Computed values

[PET-OMat-S (machine-learned potential)] monoclinic Ba2MgB2O6 (C2/m): mean lattice thermal conductivity at 300 K = 2.241 W/(m K), mean lattice thermal conductivity at 300 K with a single isotope of each element = 2.259 W/(m K)